crystal & space group & theory & result & measured \\
\hline
NaCuFe$_2$Se$_3$S & Cm, #8 & r2SCAN & density 4.05 g/cm³; energy above competing phases 19 meV/atom; cohesive energy 3.71 eV/atom & - \\
ordered K$_{0.6}$Na$_{0.4}$MnO$_2$ & C2/m, #12 & r2SCAN+U+rVV10 & density 4.18 g/cm³; energy above competing phases 11 meV/atom & - \\
ordered PdBr$_{0.4}$Cl$_{1.6}$ & C2/m, #12 & r2SCAN+rVV10 & density 4.66 g/cm³; energy above competing phases 28 meV/atom; cohesive energy 3.00 eV/atom & - \\
La5ScSb3 & I4/mmm & r2SCAN & density 6.45 g/cm³; energy above competing phases 4 meV/atom; cohesive energy 4.54 eV/atom; states at Fermi level 0.89 per eV per atom & - \\
ordered KW$_{1.5}$Mo$_{1.5}$Se$_3$ & Pm, #6 & r2SCAN+rVV10 & density 7.27 g/cm³; energy above competing phases -1 meV/atom; cohesive energy 5.09 eV/atom; states at Fermi level 0.00 per eV per atom & - \\
Bi$_2$Se$_3$ & P6$_3$cm, #185 & r2SCAN+rVV10 & density 7.03 g/cm³; energy above competing phases 103 meV/atom; cohesive energy 2.98 eV/atom & Bi2Se3 (R-3m): density = 7500 kg/m³, cohesive energy = 2.62 eV per atom (heats of formation) \\
LiV$_2$Ru$_4$As & P4/mmm, #123 & r2SCAN & density 9.43 g/cm³; cohesive energy 5.18 eV/atom; states at Fermi level 0.13 per eV per atom & - \\
VAl & Cmmm & r2SCAN & density 4.45 g/cm³; cohesive energy 4.44 eV/atom; states at Fermi level 0.37 per eV per atom & - \\